DFT results

gaseous OsF⁺, quintet, cation of: osmium monofluoride by ωB97X-D3(BJ) => d(Os–F) 1.798 angstrom
gaseous OsF6⁻, quartet, anion of: osmium hexafluoride by ωB97X-D3(BJ) => osmium–fluorine distance (centre to ligand) 1.889 angstrom, smallest F–Os–F valence angle 90 °, θ<sub>max</sub>(F–Os–F) 180 °
gaseous OsF2⁺, sextet, cation of: osmium difluoride by ωB97X-D3(BJ) => osmium–fluorine distance (centre to ligand) 1.838 angstrom, F-Os-F bond angle 180 °